Simulation summary

* gas-phase abstraction Nb((CH3)3CN)(N(CH3)2)3 + OH → Nb(CH3C(CH2)(CH3)N)(N(CH3)2)3 + H2O: ωB97X-D3(BJ) Hirshfeld charge on the Nb in the first product 0.78 e, O-H distance (new bond in the second product) 0.96 Å, O-H Mayer bond order (new bond in the second product) 1.00, Hirshfeld charge on the O in the second product -0.33 e